SCAN run on tetragonal Cr₂Mn₃Al (space group P4/mmm), pressure: 10 GPa finished: computed band gap = 0.00 eV
LDA run on rhombohedral ordered ScIn₀.₅Ga₀.₅O₃ (space group R3̄), R3̄ ordering, 67% unlike pairs finished: computed band gap = 3.42 eV
HSE06 run on monoclinic ordered Ta₁.₅Nb₀.₅O₅ (space group Cm), (001)-plane biaxial strain: +1.6%, cell clamped out of plane finished: computed smallest direct gap = 3.218 eV, energy relative to the unstrained cell = 12.65 meV/atom, mean in-plane stress, positive in tension = 9.293 GPa
r²SCAN run on tetragonal Ba₂NiP₂ (space group I4/mmm) finished: net moment = 0.39 μB/atom
vdW-DF3-opt2 run on gray As (space group R3̄m), +1% [11̄00] uniaxial strain finished: lowest optical phonon at the zone centre (negative if imaginary) = 166.8 cm⁻¹
r²SCAN run on monoclinic Y₂Si₂O₇ (space group P2₁/m), biaxially strained by -1% in the (010) plane finished: longest distance from O to its first shell of neighbours = 1.675 Å, strain normal to the (010) plane = 0.817 %
PET-OMAD-S (machine-learned potential) run on tetragonal CsSrBr₃ (space group P4/mbm) finished: volume = 39.5 Å³/atom
EAM (force field) run on tetragonal Ta₅W₃ (space group P4/mmm), -2.4% [001] uniaxial strain finished: volume = 17.0 Å³/atom
MACE-MPA-0 (machine-learned potential) run on BaBiSe3 (space group P-1) finished: lowest optical phonon at the zone centre (negative if imaginary) = -117.7 cm⁻¹
MACE-MPA-0 (machine-learned potential) run on tetragonal Nb₂MoRu (space group P4/mmm) (remark: without LO-TO splitting) finished: top optical phonon = 254 cm-1
r²SCAN run on tetragonal TaW₄Cr₄ (space group I4/mmm), biaxially strained by +1% in the (001) plane finished: strain normal to the (001) plane = -0.740 %
r²SCAN run on rhombohedral ordered SnS₀.₂Te₀.₈ (space group R3̄m) finished: volume = 30.6 Å³/atom